Simulation summary

Within DFT (PBE), the (100) surface of YB4 (P4/mbm) (3.5 Å film) is found to have an electron work function of 3.52 eV. Measurements on YB4 (phase not stated) find a work function of 3.45 eV (1890 K, effective work function, approximate, thermionic emission).